Calculated properties

With ωB97M-V//ωB97X-D3(BJ), we obtain for the gas-phase dissociative electron attachment e⁻ + GeMe3(OMe) → GeMe3⁻ + OCH3 (remark: not checked against measurements) a minimum energy thermochemically required for the reaction at 0 K of 2.75 eV.

With CCSD(T)//ωB97X-D3(BJ), we obtain for the gas-phase ion-pair formation e⁻ + P(tBu)Cl2 → P(tBu)Cl⁺ + Cl⁻ + e⁻ (remark: not checked against measurements) a minimum energy thermochemically required for the reaction at 0 K of 7.78 eV.

Calculations on the gas-phase dissociative ionization e⁻ + As2 → As⁺ + As + 2 e⁻ (parent molecule: diarsenic) with CCSD(T)//ωB97X-D3(BJ) (remark: an atom's spin-orbit lowering may be too small) yield a minimum energy thermochemically required for the reaction at 0 K of 13.46 eV.

With r2SCAN-D4//ωB97X-D3(BJ), we obtain for the RuHF + H⁺ + 2e⁻ channel in the electron ionization of gas-phase RuH2F (remark: not checked against measurements; a species has a lower, rearranged form; a ground state's spin is unsure) a minimum energy thermochemically required for the reaction at 0 K of 16.07 eV.

Calculations on the gas-phase dissociative electron attachment e⁻ + Zn(OH)(iPr-amd) → Zn(OH) + iPr-amd⁻ (iPr-amd: N,N'-diisopropylacetamidinato) with B2GP-PLYP-D3(BJ)//ωB97X-D3(BJ) (remark: not checked against measurements) yield a minimum energy thermochemically required for the reaction at 0 K of 1.88 eV.

With CCSD(T)//ωB97X-D3(BJ), we obtain for the gas-phase dissociative ionization e⁻ + Al(OiPr) → Al⁺ + OiPr + 2 e⁻ (remark: not checked against measurements) a minimum energy thermochemically required for the reaction at 0 K of 11.13 eV.

With PBE0-D3(BJ)//ωB97X-D3(BJ), we obtain for the Br⁻ + SiHClI⁺ ion-pair channel of gas-phase SiHClBrI under electron impact (remark: not checked against measurements) a minimum energy thermochemically required for the reaction at 0 K of 8.17 eV.

With PBE0-D3(BJ)//ωB97X-D3(BJ), we obtain for the gas-phase dissociative ionization e⁻ + CoBr(CO) → Co(CO) + Br⁺ + 2 e⁻ (remark: not checked against measurements) a minimum energy thermochemically required for the reaction at 0 K of 15.95 eV.